DFT results

| compound | space group | functional | remark | ΔE_f [eV/atom] |
|---|---|---|---|---|
| Ti2CuAl3 | P63/mmc | HSE06 | doubtful | -0.43 |
| Cu2FeNiZr8 | P422 | r²SCAN+rVV10 | - | -0.11 |
| Sr3Bi2 | R-3c | r2SCAN | - | -1.04 |
| Be4FeRu3Si4 | Imm2 | PBEsol | doubtful: it relaxed to a cell whose proportions differ from the given one's by over 8% | -0.57 |
| Mo3Nb2W2 | C2/m | r2SCAN | - | -0.08 |
| Cu5Ni2Pt | I4/mmm | LDA | doubtful: it includes the strain energy of another functional's geometry | -0.01 |
| CuNi2W | P4/mmm | r2SCAN | - | 0.05 |
| HfN4Nb2Zr | C2/m | PET-OMat-S (machine-learned potential) | - | -1.41 |
| CCr2Pd2 | R-3m | MACE-MPA-0 (machine-learned potential) | - | -0.11 |
| HfMo4O16Zr | C2/m | rev-vdW-DF2 | - | -2.54 |
| CdCs2GeO4 | I-4 | PBEsol+D3(BJ) | doubtful: it includes the strain energy of another functional's geometry | -1.70 |
| Ca2Co5Ge4 | C2/m | PBEsol | - | -0.38 |
| As4Ta3W | Cc | SevenNet-l3i5 (machine-learned potential) | doubtful: it relaxed to a cell whose proportions differ from the given one's by over 8% | -0.41 |
| Y3WHf3N8 | R-3m | PBEsol | - | -1.67 |
| RhSnY2 | P21/m | vdW-DF3-opt1 | doubtful: it includes the strain energy of another functional's geometry | -0.82 |
| GeInLa6Pb | P-6 | PET-OMAD-S (machine-learned potential) | - | -0.52 |